First-principles data

Calculations on a two-dimensional (2D) nanosheet of Si2Se with DFT-LDA yield a computed energy gap between occupied and unoccupied states of 0.040 eV. With r²SCAN+D3(BJ), we obtain for Sn replacing In (Sn_In) (site 1 of 2) in In2AlAs3 (P6_3mc) (1 out of 16) a computed energy gap between occupied and unoccupied states of 0.000 eV. Calculations on a neutral Os-on-Rb antisite defect (Os_Rb) in Rb2OsF2Cl4 (C2/m) (cell size N_atoms = 36) with hybrid DFT (HSE06) yield a computed energy gap between occupied and unoccupied states of 1.283 eV, a net spin magnetization integrated over the cell of 7 Bohr magnetons and a maximum spin magnetic moment on a single atom of 1.169 Bohr magnetons. With DFT (PBEsol), we obtain for a neutral P vacancy defect (v_P) (site 3 of 4) in In3Al3P4As2 (P3m1) (cell size N_atoms = 36) (remark: doubtful: the moment doesn't fit the electron count, so bands are partly filled on this k-mesh) a computed energy gap between occupied and unoccupied states of 0.000 eV. Calculations on Na8SbSe7 (Cm) (dopants far apart) with HISS yield a computed energy gap between occupied and unoccupied states of 0.000 eV. With optB88-vdW, we obtain for In3Ga2AlAs6 (P2) a computed energy gap between occupied and unoccupied states of 0.105 eV. With rev-vdW-DF2, we obtain for SnGe10Si (P3m1) a computed energy gap between occupied and unoccupied states of 0.000 eV. Calculations on a two-dimensional (2D) nanosheet of ZnIn2Se4 (zinc indium selenide) with HSE03 yield a computed energy gap between occupied and unoccupied states of 0.191 eV. With DFT (r2SCAN), we obtain for Ba replacing La (Ba_La) in La2NiO4 (Cmce) (12.5% Ba doping) a computed energy gap between occupied and unoccupied states of 0.000 eV. Calculations on a neutral Ga vacancy (site 2 of 2) in InGa4N5 (Imm2) (30-atom cell) with RS-DDH yield a computed energy gap between occupied and unoccupied states of 0.953 eV, a net spin magnetization integrated over the cell of 3 Bohr magnetons and a maximum spin magnetic moment on a single atom of 0.673 Bohr magnetons. Calculations on Ti substituting for Zr in ZrSnSe4 (Pmn21) (1 in 4) with r²SCAN+D3(BJ) yield a computed energy gap between occupied and unoccupied states of 0.000 eV. With DFT-LDA, we obtain for a neutral Al-on-As antisite defect (Al_As) in In4AlP3As2 (Imm2) (cell size N_atoms = 30) a computed energy gap between occupied and unoccupied states of 0.000 eV. Calculations on Mg substituting for In (site 2 of 4) in In4Al4P3As5 (Cm) (1 in 8) with hybrid DFT (HSE06) yield a computed energy gap between occupied and unoccupied states of 0.000 eV. Calculations on Sn replacing Sb (Sn_Sb) (site 4 of 4) in In7As3Sb4 (R3m) (8.33% Sn doping) with DFT-LDA yield a computed energy gap between occupied and unoccupied states of 0.000 eV. Calculations on a neutral As vacancy (next to 3 Ga and 1 In) in InGa3As3Sb (Pm) (32-atom cell) with DFT (r2SCAN) yield a computed energy gap between occupied and unoccupied states of 0.000 eV. With HISS, we obtain for Ir substituting for Ta (site 2 of 2) in SrTa4O11 (P6322) (1 in 8) a computed energy gap between occupied and unoccupied states of 3.115 eV, a net spin magnetization integrated over the cell of 2 Bohr magnetons and a maximum spin magnetic moment on a single atom of 1.060 Bohr magnetons. Calculations on Cd3Hg3SeTe5 (P3m1) with DFT (r2SCAN) yield a computed energy gap between occupied and unoccupied states of 0.000 eV. Calculations on Sb replacing Sn (Sb_Sn) in SnZrBr6 (C2/m) (1 out of 4) with rVV10 yield a computed energy gap between occupied and unoccupied states of 0.496 eV. With B1WC, we obtain for C substituting for Ge in SnGeSi (I-4m2) (25% C) (remark: doubtful: the run may have ended in a false, metastable or unconverged electronic or spin state) a computed energy gap between occupied and unoccupied states of 0.000 eV. Calculations on In3Ga3PSb5 (Cm) with DFT (r2SCAN) yield a computed energy gap between occupied and unoccupied states of 0.179 eV. With DFT (PBEsol), we obtain for MgNi2O5 (C222_1) a computed energy gap between occupied and unoccupied states of 0.122 eV. With GAM, we obtain for Ga replacing Si (Ga_Si) in wurtz-stannite Cu2HgSiSe4 (1 out of 4) a computed energy gap between occupied and unoccupied states of 0.000 eV. Calculations on Cd replacing Tl (Cd_Tl) in CsTlCl2 (R3m) (14.3% Cd doping) with DD-r²SCANH yield a computed energy gap between occupied and unoccupied states of 2.965 eV, a net spin magnetization integrated over the cell of 1 Bohr magnetons and a maximum spin magnetic moment on a single atom of 0.372 Bohr magnetons. With HSE12s, we obtain for As replacing N (As_N) in NiCN2 (nickel carbodiimide) (Cmcm) (1 out of 16) a computed energy gap between occupied and unoccupied states of 2.196 eV, a net spin magnetization integrated over the cell of 0.000 Bohr magnetons and a maximum spin magnetic moment on a single atom of 1.706 Bohr magnetons.